Simulation summary

MgNiFe4O8 in R3m (-1.6% biaxial strain in the (0001) plane) was studied in r2SCAN (remark: not the ground state), where its lattice constant a equals 5.876 Å, its lattice constant c equals 14.71 Å, its density equals 4.919 g/cm³, its mean distance to the nearest neighbour equals 1.943 Å, its shortest distance from O to its first shell of neighbours equals 1.897 Å and its longest distance from O to its first shell of neighbours equals 2.069 Å.
Cd5S4Se in Cm (+1% biaxial strain in the (010) plane) was studied in PBEsol, where its hole mass (harmonic mean over directions) equals 0.248 m_e, its energy relative to the unstrained cell equals 1.147 meV/atom and its mean in-plane stress, positive in tension equals 0.878 GPa.
CaCdO2 in Pmma (on the lattice of CaPbO2) was studied in PBE (remark: doubtful), where its density of states within about 0.4 eV of the Fermi level equals 0.023 states/eV per atom.
Within PBE, Ba2SnTiO6 in Fm-3m (remark: doubtful) is found to have a hole mass (harmonic mean over directions) of 1.110 m_e.
CSi5N8 in I-4 (-1% uniaxial strain along [001]) was studied in LDA, where its calculated band gap equals 2.2 eV.
Ba2HfO4 in I4/mmm (-3% uniaxial strain along [001], other dimensions held) was studied in PBEsol, where its energy relative to the unstrained cell equals 11.08 meV/atom and its uniaxial stress, positive in tension equals -7.296 GPa.
Within MACE-MPA-0 (machine-learned potential), Cd2SSe in P4/mmm (-1.6% uniaxial strain along [001]) is found to have a lowest optical phonon at the zone centre (negative if imaginary) of 20.30 cm⁻¹.
Hf3SnS8 in P-3m1 (+1% biaxial strain in the (0001) plane) was studied in PBE0@PBE, where its calculated band gap equals 2.4 eV.
Within GLLB-SC, HfTiO4 in Pmma (Pmma order with 0% unlike pairs) is found to have a calculated smallest direct gap of 6.033 eV.
BN in P63/mmc (-0.5% biaxial strain in the (0001) plane) was studied in vdW-DF-C09 (remark: doubtful), where its hole mass (harmonic mean over directions) equals 1.093 m_e.
NaLiGe4O6 in P-3m1 was studied in revPBE (remark: doubtful: it includes the strain energy of another functional's geometry), where its formation energy equals -1.1 eV/atom.
Within PBE+U, Cr2Sb3Nb3O14 in R-3m is found to have a formation energy of -2.2 eV/atom.
W3MoSe4Te3S in Pm (+2.25% shear strain between [100] and [010]) was studied in PBE+D3(BJ), where its hole mass (harmonic mean over directions) equals 1.112 m_e, its energy relative to the unstrained cell equals 2.447 meV/atom and its shear stress equals 1.656 GPa.
Within MACE-MPA-0 (machine-learned potential), KBiHf2O6 in C2/m is found to have a volume of 19 Å³/atom.
V3B4 in Immm (+2% biaxial strain in the (010) plane) was studied in PBEsol, where its density of states within about 0.2 eV of the Fermi level equals 0.408 states/eV per atom, its energy relative to the unstrained cell equals 13.58 meV/atom and its mean in-plane stress, positive in tension equals 12.73 GPa.
Fe2Co3Pt3 in P4mm was studied in LAK, where its net magnetic moment equals 1.7 μB/atom.